{"formula": "MoSi2", "sg": "P6222", "case": "C40 structure", "xc": "r2SCAN meta-GGA", "QTAIM atomic charge of Mo surrounded by 10 Si [e]": 0.15, "Bader charge of Si at the site neighbouring 5 Si and 5 Mo [e]": -0.07}
{"formula": "single Mo atom inserted into an amorphous SiN:H network with 20 at.% H", "case": "q = 0, mean over supercells", "xc": "r2SCAN meta-GGA", "remark": "the glass is a bond-switching model", "Bader charge of Mo at the start of migration [e]": 1.16, "total magnetic moment in the initial state of migration [μB]": 1, "nearest-neighbor distance of Mo in the initial state of migration [Å]": 1.71, "strain energy of the amorphous host at the initial state of the hop [eV]": 7.32}